Nd3Pt3Sb4 (I-43d) by r2SCAN+rVV10 => bulk modulus B0 89 GPa
BaHgPb (P63/mmc) by r2SCAN => bulk modulus B0 32 GPa